Computed values

Q: What does scalar-relativistic ωB97M-V give for the W + Os system (two neutral atoms in free space) (lowest electronic state found, spin-unrestricted) (remark: unlike r2SCAN's)?
A: The Nα − Nβ at R = 0.45 Å is 0.00 and the Nα − Nβ at R = 1.3 Å is 0.00.

Task: estimate the ωB97X-D3(BJ) result for the prereaction complex for the ligand exchange VOCl₃(g) + Al(CH₃)₃(g) → VO(CH₃)Cl₂(g) + Al(CH₃)₂Cl(g) (singlet).
Answer: ΔS(298 K, 1 bar) relative to separated reactants -191.1 J/(mol K), internuclear distance R(V–Al) of the additional bond between the two reactant fragments 2.75 Å, V-Al Mayer bond order (extra bond between the reactants) 0.14, internuclear distance R(O–Al) of the additional bond between the two reactant fragments 1.88 Å, O-Al Mayer bond order (extra bond between the reactants) 0.57 and Hirshfeld group charge Q of the atoms originating from the first reactant -0.21 e

Q: What does scalar-relativistic ωB97M-V give for an isolated pair of neutral He and Ar atoms (lowest electronic state found, relative to the separate atoms) (remark: the same calculation in r2SCAN missed its lab check on noble gases' repulsion below 80 eV)?
A: The interatomic potential at 0.05 Å is 7410.2 eV, the interatomic potential at 0.07 Å is 4743.7 eV, the interatomic potential at 0.1 Å is 2836.8 eV, the interatomic potential at 0.125 Å is 2006.3 eV, the interatomic potential at 0.15 Å is 1492.9 eV and the interatomic potential at 0.2 Å is 921.3 eV.

Q: What does HISS give for oxygen interstitial (O_i) in amorphous In-Ga oxide with In:Ga = 3:1 (at a site where it rests at charge 0 as a peroxide ion, with O bonded to In at 2.12 Å, In at 2.24 Å, and O bonded to In at 2.20 Å, In at 2.28 Å) (remark: a learned potential made the glass; not checked against measurements, and a related check on crystals missed; a single hole may be bound too weakly; one site in one model)?
A: The effective U parameter (correlation energy) is -1.00 eV.

Task: estimate the DFT-r2SCAN result for vanadium incorporated on the Sn sublattice in rutile SnO₂ (P4₂/mnm).
Answer: N_unpaired (q = +1) 0.0, N_unpaired (q = 0) 1 and V site-projected magnetic moment inside the PAW augmentation sphere, defect charge 0 1.01 μB

Q: What does PBE0-D3(BJ) give for gaseous NbBr2?
A: The energy of the broken-symmetry doublet relative to the quartet is 56.9 kJ/mol.

Task: estimate the RPBE//r²SCAN+rVV10 result for the ligand transfer F* + SOCl2 → Cl* + SOFCl, which hands Cl to a top Hf atom (originally bonded to 5 F and 3 O) on fluorinated m-HfO₂(-111), F areal density 18.3 × 10¹⁴ cm⁻² (1.31 nm² cell) (remark: not checked against measurements; other bonds change too; the starting site has a lower form; the surface is metastable, as it has a lower form).
Answer: reaction energy at infinite separation of both reactants and products 0.54 eV, reaction energy before product desorption, relative to the separated reactants 0.86 eV and desorption energy of the gaseous reaction product -0.32 eV

Q: What does DFT-r2SCAN give for O-vacancy-assisted migration of O-site N in alpha-BeO (path: the lowest for long-range travel within one plane, charge +1) (remark: not checked against measurements)?
A: The migration barrier Em is 2.56 eV.

Task: estimate the r²SCAN-D4/SMD//B3LYP-D4 result for the aqueous reaction HF + [B(OH)4]⁻ → H2O + [BF(OH)3]⁻ (undissociated molecules at 1 mol/L in pure water, no explicit solvent) (remark: ωB97M-V favors borates' fluorination far too much, to judge by measurements; the continuum hydrates HF too weakly).
Answer: reaction free energy at 25 °C -58.1 kJ/mol

Q: What does LAK on r²SCAN geometries give for an O atom (bonded to 1 In, 1 Ga and 1 Zn; 2.65 Å from the defect) at interstitial H (charge -1; as H on metal; nearest metals Ga at 1.7 Å, In at 2.1 Å, In at 2.4 Å, Zn at 2.8 Å and In at 3.0 Å) in amorphous In-Ga-Zn oxide (In:Ga:Zn = 1:2:1) (remark: such values missed their lab check; a learned potential made the glass; usually not the lowest form at this charge; includes a lasting rearrangement of the glass)?
A: The NQCC C_Q for ¹⁷O is 4.31 MHz.

Task: estimate the LDA on r²SCAN+rVV10 geometries result for a free-standing (100) film of 8 cation layers cut from tetragonal (P42/nmc) ZrO2 (indexed on a 3.6 × 3.6 × 5.2 Å cell, 2×1 cell, bare) (remark: not checked against measurements).
Answer: ΔE_bulk of the parent phase relative to the m-phase (P21/c) 54.7 meV per cation

Task: estimate the DFT-r2SCAN result for Coᵢ in alpha-AlF₃ (remark: the guest may have taken a host atom's site).
Answer: Bader charge on Co for defect charge state q = +3 1.95 e

Q: What does r²SCAN+rVV10 give for (001)-oriented polar orthorhombic Hf₀.₅Zr₀.₅O₂ (space group Pca2_1) between short-circuited titanium-terminated TiN(111) electrodes (8 cation planes thick, ordered alloy, rock-salt TiN strained to fit the film, abrupt single-domain model, polarization counted from cubic fluorite, with 1/6 O removed for each outermost cation at its top interface) (remark: not checked against measurements)?
A: The energy of the up-polarized state relative to the down-polarized state is 0.11 J/m² and the top-electrode bias that makes the up and down polarization states degenerate, to first order is -0.12 V.

Q: What does LAK on r²SCAN geometries give for an In atom (bonded to 6 O; 3.93 Å from the defect) at an O vacancy holding one H (charge +1; as H on metal; the missing O was bonded to 1 Ga and 2 Zn; nearest metals Ga at 1.5 Å, Zn at 2.0 Å, Zn at 2.6 Å, Ga at 2.9 Å and Ga at 2.9 Å) in amorphous InGaZnO₄ quenched at 3 K/ps (remark: such values missed their lab check, which had only other elements; a learned potential made the glass; includes a lasting rearrangement of the glass)?
A: The quadrupole coupling constant C_Q of ¹¹⁵In is 190 MHz.

Task: estimate the RPBE//rev-vdW-DF2 result for the decomposition of adsorbed Ir(cyclo[CCHCHCHCH])(C₂H₄)₂ to adsorbed Ir(C₂H₄)₂ and adsorbed cyclo[CCHCHCHCH] on the Al/Ir termination of IrAl(110) (remark: this method puts whole depositions too far uphill).
Answer: ΔrE for separately adsorbed species -0.02 eV

Task: estimate the rev-vdW-DF2 result for pseudomorphic Rh on Ag(100) (remark: the same calculation in r2SCAN+rVV10 missed its lab check on wetting).
Answer: film growth energy per atom for ML 1 with unstrained bulk metal as the reference (negative sign = wetting) 1.38 eV, layer 2 addition energy per atom, relative to the equilibrium bulk metal -0.12 eV, layer 3 addition energy per atom, relative to the equilibrium bulk metal 0.15 eV, Δγ for the first monolayer, bulk-metal reference 2.63 J/m², −E_ads per atom for the first monolayer, relative to free atoms (positive = bound) 4.73 eV and energy change per atom on swapping the first monolayer with the substrate's outermost layer -0.62 eV